Computed values

## tetragonal BaSr$_{3}$Bi$_{2}$O (#107)
r2SCAN+rVV10 results
formation energy: -1.76 eV/atom

## tetragonal La$_{2}$PbHO (#119)
r2SCAN+rVV10 results
formation energy: -1.83 eV/atom

## orthorhombic Zr$_{3}$ZnO (#63)
r2SCAN+rVV10 results
formation energy: -1.36 eV/atom

## tetragonal Cu$_{2}$GaBS$_{4}$ (#82)
r2SCAN+rVV10 results
formation energy: -0.58 eV/atom